Simulation summary

At the r2SCAN+rVV10 level, Lu2MgS4 [Fd-3m] shows a magnetic moment of 0.00 μB per atom. According to r²SCAN, OsScBa₂O₆ [P4/mmm] has a formation energy of -2.75 eV per atom. According to r²SCAN, Be₃Cr₂B [P6₃/mmc] has a bulk modulus of 144 GPa. At the PBEsol+DMFT at 1200 K with a fixed double counting, paramagnetic level, B2 CoFe (double counting: fixed, kelvin: 1200) shows a paramagnet's gap by DMFT of 0.0 eV, a paramagnet's largest lasting local moment along one axis by DMFT of 2.2 μB and a largest instantaneous local moment along one axis by DMFT of 2.56 μB. In the lab, CoFe (phase not stated) shows a band gap of 0 eV (metallic, no gap). According to r²SCAN, B2 PtSc has a density of 11.25 g/cm³, an energy above competing phases of 15 meV/atom, a cohesive energy of 6.16 eV/atom and a states at Fermi level of 0.54 per eV per atom. At the PBE level, Ga4SiSe2 [R3m] shows a formation energy of -0.21 eV per atom. According to PBE, Li5AlGe2 [P-6m2] has a calculated band gap of 0.00 eV. According to PBE, V₄ZrN₅ [R3̄m] has a magnetic moment of 0.00 μB per atom. According to r²SCAN, double perovskite SFMO [I4/m] has a density of 5.73 g/cm³, an energy above competing phases of -7 meV/atom, a cohesive energy of 5.69 eV/atom and a states at Fermi level of 0.17 per eV per atom. Experimentally, it has a density of 5714 kg/m³ (tetragonal double perovskite). According to PBE, Th₃PN₃ [P6₃mc] has a formation energy of -1.58 eV per atom. According to r2SCAN+rVV10, H₂TeO₄ (metatelluric acid) [P2₁/c] has a shear modulus of 51 GPa and a Young's modulus of 120 GPa. At the r²SCAN level, SnCoZnSe₄ [I4̄2m] shows a volume of 25.2 Å³ per atom. According to r2SCAN+U+rVV10, NaMn2O3(OH) [P-1] (species: CO2) has an energy given off on taking up CO2 of 1.37 eV per molecule and a mass that the first step takes up as CO2 of 11.1 %. At the r²SCAN level, CaMgMnN2 [P21/m] shows a magnetic moment of 0.00 μB per atom. According to r²SCAN, TaHfYO₆ [Pc] has a volume of 12.0 Å³ per atom. At the r2SCAN+U level, NaCrO2(SO4) [Ama2] shows a largest atomic moment of 0.76 μB, a magnetisation of 0.00 T and a lead of parallel spins over the best other order of -14 meV per magnetic atom. At the r²SCAN level, CrTiO4 [Cmmm] shows a largest atomic moment of 1.84 μB, a magnetisation of 0.39 T, a size of the spin polarisation at Fermi level of 100 % and a lead of parallel spins over the best other order of 24 meV per magnetic atom. According to r2SCAN+rVV10, PaTlS₃ [Pm3̄m] has a volume of 28.4 Å³ per atom. At the LDA level, BaThO3 [Pnma] shows a calculated least direct gap of 4.00 eV. According to r2SCAN+U, Co₂LiF₅ [I4₁/amd] has a magnetic moment of 0.00 μB per atom. At the HSE06 level, Cs2PbCl6 [Fm-3m] shows a calculated least direct gap of 2.44 eV. At the r²SCAN level, MnNiS₂ [R3̄m] shows a density of 4.77 g/cm³, an energy above competing phases of 40 meV/atom and a cohesive energy of 4.21 eV/atom. According to r²SCAN, MnFe3As2 [P4mm] has a magnetic moment of 0.00 μB per atom. According to r2SCAN+rVV10, HgCsAs [P4/nmm] has a formation energy of -0.37 eV per atom.